- GaInO4Zn [P2/m, no. 10], tin dopant on an indium site adjacent to a zinc-site vacancy, Ga and Zn ordered in rows, charge -1, on the In site with 6 O at 2.17 to 2.23 Å, atom: Sn with 6 O at 2.02 to 2.16 Å, part of the defect: PBEsol ΔSCF on r2SCAN geometries (remark: such values missed their lab check, which had only other elements) ΔEB(Sn 3d) relative to Sn_Ga (q = +1) -0.93 eV